Computed values

NiSi2N3 (Cmc2_1, #36) by DFT-r2SCAN -> formation energy -0.81 eV per atom
ZrZnBi2O6 (R3, #146) by r2SCAN+rVV10 -> formation energy -2.08 eV per atom
WZrNiN4 (I4/mcm, #140) by DFT-r2SCAN -> magnetic moment 0.00 μB per atom
Na2Se2O7 (Pnma, #62), (101) surface by DFT-r2SCAN -> surface energy 0.21 J/m²